{"formula": "Ca3CuIn3Si2", "sg": "P-62m, hexagonal", "xc": "r²SCAN+D3(BJ)", "remark": "doubtful: it includes the strain energy of another functional's geometry", "ΔH_f [eV per atom]": -0.49}